DFT results

As1 In3 P2 (Imm2, No. 44), substitutional Si on the As site (SiAs), 20% Si-doped by r2SCAN -> lattice constant a 4.208 Å, b 12.67 Å, unit-cell parameter c 5.985 Å, doped-site bond distance d_avg, averaged over the 4 nearest neighbours 2.566 Å, atomic volume change ΔΩ/Ω_0 -0.183 %